Task: estimate the HSE06+D3(BJ)//r²SCAN+rVV10 result for a single Fe adatom on β-Si3N4(10-10) with 4.5 NH2 and 4.5 NH per nm² (adsorption only, no surface reaction) (remark: the same calculation in r2SCAN+rVV10 missed its lab check; may include a change of the surface itself; rests on an intact structure that is metastable against reacting with the surface).
Answer: atomic binding energy to the surface, referenced to the atom in vacuum (positive if bound) 1.01 eV